{"formula": "CrN4TiV2", "sg": "No. 160", "case": "on the lattice of TiNb2CrN4", "xc": "r2SCAN", "calculated band gap [eV]": 0.0}
{"formula": "Cd2Hg4S3Se3", "sg": "No. 156", "xc": "r2SCAN0", "calculated band gap [eV]": 1.2}
{"formula": "Ba2FeO6Ta", "sg": "No. 123", "case": "P4/mmm order with 33% unlike pairs", "xc": "r2SCAN", "calculated band gap [eV]": 0.0}
{"formula": "Ni2Sc7Te2", "sg": "No. 44", "xc": "HSE06", "calculated band gap [eV]": 0.0}